1. BHCl⁺ formation from gas-phase BHCl2 (e⁻ + BHCl2 → BHCl⁺ + Cl + 2e⁻): r2SCAN-D4//ωB97X-D3(BJ) (remark: not checked against measurements) thermochemical threshold at 0 K 12.87 eV
2. Cl⁺ fragment ion production via e⁻ + RuOCl → RuO + Cl⁺ + 2e⁻ in the gas phase: PBE0-D3(BJ)//ωB97X-D3(BJ) (remark: not checked against measurements; a ground state's spin is unsure) thermochemical threshold at 0 K 16.58 eV
3. the gas-phase dissociative ionization e⁻ + InMe3(C2H4) → InMe3⁺ + C2H4 + 2 e⁻: B2GP-PLYP-D3(BJ)//ωB97X-D3(BJ) (remark: not checked against measurements) thermochemical threshold at 0 K 8.24 eV
4. electron-attachment-induced fragmentation of vapor-phase CrO2(OH) into CrO(OH)⁻ and neutral O: B2GP-PLYP-D3(BJ)//ωB97X-D3(BJ) (remark: not checked against measurements; spin-contaminated) thermochemical threshold at 0 K 2.61 eV
5. gas-phase dissociative electron attachment e⁻ + Mg(OH)(OiPr) → Mg(OH) + OiPr⁻: PBE0-D3(BJ)//ωB97X-D3(BJ) (remark: not checked against measurements) thermochemical threshold at 0 K 2.20 eV
6. gas-phase DEA reaction ZrClBr2 + e⁻ → ZrClBr + Br⁻: CCSD(T)//ωB97X-D3(BJ) (remark: not checked against measurements) thermochemical threshold at 0 K 1.33 eV
7. gas-phase ion-pair formation e⁻ + GeCl2(OiPr) → GeCl2⁻ + OiPr⁺ (rearranged) + e⁻: B2GP-PLYP-D3(BJ)//ωB97X-D3(BJ) (remark: not checked against measurements) thermochemical threshold at 0 K 6.05 eV
8. gas-phase dissociative electron attachment e⁻ + TiF2(NMe2)2 → TiF2(NMe2)⁻ + NMe2: r2SCAN-D4//ωB97X-D3(BJ) (remark: not checked against measurements; a ground state's spin is unsure) thermochemical threshold at 0 K 2.83 eV
9. gas-phase dissociative ionization e⁻ + Mg(OH)(OiPr) → Mg(OiPr)⁺ (rearranged) + OH + 2 e⁻: CCSD(T)//ωB97X-D3(BJ) (remark: not checked against measurements) thermochemical threshold at 0 K 11.82 eV
10. F⁺ fragment ion production via e⁻ + RuH2F → RuH2 + F⁺ + 2e⁻ in the gas phase: ωB97M-V//ωB97X-D3(BJ) (remark: not checked against measurements; a species has a lower, rearranged form) thermochemical threshold at 0 K 21.63 eV
11. gas-phase dissociative ionization e⁻ + Hf(MeCp)(NMe2)3 → Hf(MeCp)(NMe2)2⁺ + NMe2 + 2 e⁻: ωB97M-V//ωB97X-D3(BJ) (remark: not checked against measurements) thermochemical threshold at 0 K 9.08 eV
12. gas-phase dissociative electron attachment e⁻ + Ru(OMe)3 → Ru(OMe)2 + OCH3⁻: PBE0-D3(BJ)//ωB97X-D3(BJ) (remark: not checked against measurements) thermochemical threshold at 0 K 1.28 eV